First-principles data

amorphous InGaZnO₄ (a-InGaZnO₄), O atom (bonded to 2 In and 1 Zn; to 3 In and 1 Zn without the defect; 2.78 Å from the defect) at interstitial H (charge -1; as H on metal; nearest metals In at 1.8 Å, In at 1.9 Å, Ga at 3.1 Å, Ga at 3.2 Å and Zn at 3.4 Å); DFT-r2SCAN (remark: not checked against measurements; a learned potential made the glass; usually not the lowest form at this charge; includes a lasting rearrangement of the glass; without the cell's charged background, about 0.2 eV higher per unit of positive charge; with the core hole its sign may differ); O 1s BE shift (initial state only) vs. mean O BE of the defect-free film: -0.31 eV; O 1s BE shift (initial state only, same atom, defective minus pristine): -0.10 eV